Computed values

DFT (r2SCAN) gives CaLa on amorphous Al2O3 (remark: a learned potential made the glass; this method failed a lab check: effective work function on HfO₂) a Φm,eff of 3.33 eV. DFT (r2SCAN) predicts that Pt3Fe on amorphous SiO2 (remark: a learned potential made the glass) has a Φm,eff of 5.11 eV, a metal work function after separation from the dielectric of 5.38 eV and an unrelaxed work of separation of 0.359 J m⁻². DFT (r2SCAN) predicts that the NbV–a-ZrO₂ interface (remark: a learned potential made the glass; this method failed a lab check: effective work function on HfO₂) has a Φm,eff of 3.87 eV. DFT (r2SCAN) gives the Co₃Al–a-Al₂O₃ interface (remark: a learned potential made the glass; this method failed a lab check: effective work function on HfO₂) a Φm,eff of 4.02 eV. DFT (r2SCAN) predicts that HfOs on amorphous SiO2 (remark: a learned potential made the glass) has a Φm,eff of 3.85 eV, a metal work function after separation from the dielectric of 3.41 eV and an unrelaxed work of separation of 2.65 J m⁻². DFT (r2SCAN) predicts that the CoCr–a-HfSiO₄ interface (remark: a learned potential made the glass; this method failed a lab check: effective work function on HfO₂) has a Φm,eff of 4.28 eV. DFT (r2SCAN) gives the Ag₃Ga–a-Al₂O₃ interface (remark: a learned potential made the glass; this method failed a lab check: effective work function on HfO₂) a Φm,eff of 4.03 eV. DFT (r2SCAN) predicts that the SrTl–a-HfO₂ interface (remark: a learned potential made the glass; this method failed a lab check: effective work function on HfO₂) has a Φm,eff of 3.32 eV. DFT (r2SCAN) gives the Ni₃Ti–a-Al₂O₃ interface (remark: a learned potential made the glass; this method failed a lab check: effective work function on HfO₂) a Φm,eff of 4.17 eV. DFT (r2SCAN) gives the CdHf–a-SiO₂ interface (remark: a learned potential made the glass) a Φm,eff of 3.67 eV, a metal work function after separation from the dielectric of 3.80 eV and an unrelaxed work of separation of 0.432 J m⁻². DFT (r2SCAN) gives Al3Zr on amorphous SiO2 (remark: a learned potential made the glass) a Φm,eff of 4.02 eV, a metal work function after separation from the dielectric of 4.11 eV and an unrelaxed work of separation of 0.817 J m⁻². DFT (r2SCAN) gives the Ir₃Mg–a-Al₂O₃ interface (remark: a learned potential made the glass; this method failed a lab check: effective work function on HfO₂) a Φm,eff of 3.88 eV. DFT (r2SCAN) predicts that GaZr on amorphous SiO2 (remark: a learned potential made the glass) has a Φm,eff of 3.88 eV, a metal work function after separation from the dielectric of 3.78 eV and an unrelaxed work of separation of 1.17 J m⁻². DFT (r2SCAN) gives Y on amorphous HfO2 (remark: a learned potential made the glass; this method failed a lab check: effective work function on HfO₂) a Φm,eff of 3.31 eV. DFT (r2SCAN) gives the CrRh–a-Al₂O₃ interface (remark: a learned potential made the glass; this method failed a lab check: effective work function on HfO₂) a Φm,eff of 4.42 eV. DFT (r2SCAN) gives CaPb on amorphous Al2O3 (remark: a learned potential made the glass; this method failed a lab check: effective work function on HfO₂) a Φm,eff of 3.36 eV.